DFT results

Formula & System & Functional & Remark & Wavenumber of the lowest of three localised sulfur modes in a rigid host [cm-1] & Middle of the three S normal-mode frequencies in a rigid host [cm-1] & Frequency of the highest of three localized S vibrations with the host held fixed [cm-1] \\
\hline
one additional S atom incorporated in an amorphous TaN matrix & most stable site in one supercell, with Ta atoms at 2.37, 2.43, 2.46 and 2.67 Å & r2SCAN meta-GGA & a most stable site has a host atom moved to another place, and a lower one may have been missed; a learned potential made the glass & 238 & 310 & 428 \\